## clean (110) facet of W, tetrakis(dimethylamido)hafnium adsorbed on a full inhibitor layer of phenol (bound by phenol → C6H5O* + ½ H2; 2.7 per nm²), 1.48 nm² surface unit cell
r2SCAN+rVV10 results
remark: not checked against measurements
molecular adsorption energy, E(surface + molecule) − E(surface) − E(molecule): -1.03 eV